α-cristobalite SiO2(101) surface with 4.9 single silanol groups per nm², O atom (in H5HfO3Si; bonded to Si and Hf) of the adsorbed product of the step Hf-O-H* + SiH3(NiPr2) → Hf-O-SiH3* + HNiPr2 (earlier: HfCl4 binds at O-H and loses Cl as HCl, then H2O replaces the grafted group's Cl with OH, releasing HCl (three times)), surface coverage 0.61 nm⁻² by r2SCAN ΔSCF on r2SCAN+rVV10 geometries (remark: not checked against measurements; the product may have lower forms) => ΔBE(O 1s) vs. gas-phase H2O (reference O bonded to 2 H) -2.77 eV, initial-state term of ΔEB(O 1s) relative to O attached to 2 H in H2O gas 0.09 eV, final-state component ΔE_final of the O 1s shift from O bonded to 2 H in H2O gas -2.86 eV